formula & symmetry & case & functional & remark & result \\
\hline
C$_{20}$H$_{14}$S$_{2}$ & P2$_{1}$/c & at 2 GPa & SCC-DFTB+LJ (tight binding) & - & computed bandgap 1.65 eV \\
WSnPtS6 & P3m1 & - & LDA & doubtful: it includes the strain energy of another functional's geometry & E$_{form}$ -0.52 eV/atom \\
In$_{2}$TiF$_{6}$ & P$\bar{3}$m1 & +1.6% uniaxial deformation along [1$\bar{1}$00] & TM & - & computed direct band gap 2.997 eV \\
4H-germanium carbide & - & -4.5% strain along the [0001] axis, no transverse cell relaxation & GFN1-xTB (tight binding) & - & effective mass of electrons 0.39 mₑ \\